{"compound": "dimethylaluminium chloride adsorbed on adsorbate-free MgO(100)", "system": "coverage 0.71 per nm², intact", "method": "r2SCAN+rVV10", "remark": "not checked against measurements", "E_ads (vs. ½ [AlMe2Cl]2) [eV]": -1.58}
{"compound": "AlMe3 adsorbed on α-quartz SiO2(10-10) with 7.6 vicinal silanols per nm²", "system": "coverage 0.76 per nm², intact", "method": "RPBE-D3//r2SCAN+rVV10", "remark": "the same calculation in r2SCAN+rVV10 missed its lab check", "E_ads (vs. ½ Al2Me6) [eV]": -0.44}
{"compound": "single HF molecule on suspended single-layer h-BN containing a one-ring, six-atom vacancy with 6 singly H-terminated edge atoms", "method": "HSE06-D3(BJ) on r2SCAN+rVV10 geometries", "remark": "r2SCAN+rVV10 missed its lab check on the few such cases measured", "ΔE_ads in the physisorption well (negative when bound) [eV]": -0.250}
{"compound": "H-covered GaN(0001) surface", "system": "reaction InCH3(g) → InCH3* (adsorption of a growth species), H on three top atoms in four, 1.05 nm² cell", "method": "r2SCAN+rVV10", "remark": "not checked against measurements", "E_ads (negative for exothermic adsorption) [eV]": -2.35}
{"compound": "AlMe3 adsorbed on bare amorphous Al2O3", "system": "coverage 0.90 per nm², intact", "method": "ωB97M-V//r2SCAN+rVV10", "remark": "not checked against measurements; one small patch, and a learned potential made the glass; at best metastable, as a reacted form is lower in r2SCAN+rVV10", "E_ads (vs. ½ Al2Me6) [eV]": -2.05}
{"compound": "Al(CH3)3 on a clean GaSb(110) slab", "system": "coverage 0.63 per nm², intact", "method": "r2SCAN+rVV10", "remark": "this method missed its lab check", "E_ads (vs. ½ Al2Me6) [eV]": -0.48}
{"compound": "AlMe3 adsorbed on bare tetragonal SrTiO3(001), SrO-ended", "system": "coverage 0.83 per nm², intact", "method": "RPBE-D3//r2SCAN+rVV10", "remark": "not checked against measurements; the real surface's reconstruction is left out", "E_ads (vs. ½ Al2Me6) [eV]": -2.51}
{"compound": "AlMe3 adsorbed on bare Si(111), with adatoms and rest atoms (2×2)", "system": "coverage 0.65 per nm², intact", "method": "ωB97M-V//r2SCAN+rVV10", "remark": "the same calculation in r2SCAN+rVV10 missed its lab check; at best metastable, as a reacted form is lower in r2SCAN+rVV10", "E_ads (vs. ½ Al2Me6) [eV]": -0.68}